- CrRh8, slab model of the (100) surface, about 8 Å thick ({110} on the underlying cubic axes), with Au for the outermost Rh: DFT (PBEsol) total magnetic moment per atom 0.01 Bohr magnetons per atom
- Cu2Sn4Sr3 (001) surface (space group C2/m, No. 12), 9.1 Å film: vdW-DF-cx (remark: doubtful: it includes the strain energy of another functional's geometry) surface energy σ 0.91 J/m^2
- Al4ScTi2 (space group I4/mmm, No. 139): r2SCAN meta-GGA unit-cell edge length a 6.730 Å, c-axis lattice parameter 5.390 Å
- HfTiS4, sheet: mBEEF VBM depth below vacuum 6.73 eV
- AuSiY (space group P63mc, No. 186), neutral vacancy on the Si sublattice, 24-atom cell, from the pure elements: r2SCAN+D3(BJ) defect formation energy 2.14 eV
- CsK2S2Tl (space group Pmn21, No. 31): HSE06 hybrid DFT me* 0.68 m0
- Cr2FeMoTa2 (space group C2/m, No. 12): AM05 electronic density of states near the Fermi level (within about 0.4 eV) 1.182 states/eV per atom, spin polarization ratio near the Fermi energy 8.42 %, highest spin moment of any atom 1.250 μ_B
- CrIn2SbO8 (space group Cmmm), Cl substituting for O (next to 1 Cr), 1 in 16: r2SCAN meta-GGA unit-cell edge length a 6.858 Å, lattice parameter b 6.785 Å, c-axis lattice parameter 6.293 Å, average distance from the dopant site to its nearest neighbor 2.265 Å, relative change in mean atomic volume 4.674 %